Q: What does rMS-RPBEl give for the Mo2 Nb1 Ta1 (110) surface (P4/mmm) (9.0 Å slab)?
A: The work function φ is 4.38 eV.

Q: What does MS1 give for Mo5 Ta1 W2 (P4_2/mmc)?
A: The density of electronic states g(E) within roughly 0.4 eV on either side of the Fermi level is 0.463 states/eV per atom.

Task: estimate the MACE-MPA-0 (machine-learned potential) result for the As1 U1 (001) surface (Fm-3m) (8.5 Å slab).
Answer: specific surface energy 0.96 J m-2

Task: estimate the DFT-LDA result for the Co1 Ir4 (110) surface (I4/m) (4.2 Å slab) (remark: doubtful: it includes the strain energy of another functional's geometry).
Answer: specific surface energy 4.30 J m-2